P for Ge in plane 4 (site 6, with 2 Ge and 2 Si as neighbours) at a contact of amorphous Ti0.50(Si,Ge)0.50 on Si0.5Ge0.5, wide sample 6 was studied in HSE06 with spin–orbit coupling, where its dopant segregation energy referenced to the bulk equals -0.77 eV and its change in electron Schottky barrier height equals -0.492 eV. a substitutional gallium impurity at the amorphous-Ti0.50Si0.50-on-Si contact (sample 23, atomic plane 1, Si site 1, first shell of 1 Ti and 4 Si) was studied in HSE06 with spin–orbit coupling, where its dopant segregation energy referenced to the bulk equals -1.14 eV and its change in electron Schottky barrier height equals 0.118 eV. Within HSE06 with spin–orbit coupling, antimony replacing silicon at site 1 (surrounded by 3 Ge and 1 Si) in atomic layer 4 of sample 7 of an amorphous Ti0.50(Si,Ge)0.50 contact on Si0.5Ge0.5 is found to have a dopant segregation energy referenced to the bulk of -0.46 eV and a change in electron Schottky barrier height of -1.278 eV. Within HSE06 (VASP, unrelaxed), the B-on-Si defect in atomic layer 5 (site 2, next to 4 Si atoms) of the Si/amorphous Ti0.50Si0.50 junction, sample 5 is found to have a dopant segregation energy referenced to the bulk of -0.73 eV and a change in electron Schottky barrier height of 1.044 eV. Within HSE06 (VASP, unrelaxed), P for Si in plane 3 (site 1, with 4 Si as neighbours) at a contact of amorphous Co0.50Si0.50 on Si, sample 2 is found to have a dopant segregation energy referenced to the bulk of -0.9 eV and a change in electron Schottky barrier height of -0.930 eV. Within HSE06 with spin–orbit coupling, S_Si at the a-Ti0.50(Si,Ge)0.50/Si0.5Ge0.5 contact (wide sample 6, layer 3, site 3, nearest neighbors: 4 Si) is found to have a dopant segregation energy referenced to the bulk of -0.97 eV and a change in electron Schottky barrier height of -0.398 eV. Within r²SCAN (VASP, relaxed), carbon replacing silicon at site 1 (surrounded by 2 Ge and 2 Si) in atomic layer 4 of sample 1 of an amorphous Ti0.62(Si,Ge)0.38 contact on Si0.5Ge0.5 is found to have a dopant segregation energy referenced to the bulk of 0.06 eV, a change in electron Schottky barrier height of -0.024 eV and an added volume ΔV from the dopant of -15.6 Å3. Within HSE06 (VASP, unrelaxed, k points: 2), the Ga-doped a-Ti0.50(Si,Ge)0.50/Si0.5Ge0.5 contact (sample 4, dopant on Ge site 3 in plane 4, with 1 Ge and 3 Si neighbors) is found to have a dopant segregation energy referenced to the bulk of -0.47 eV and a change in electron Schottky barrier height of 0.679 eV.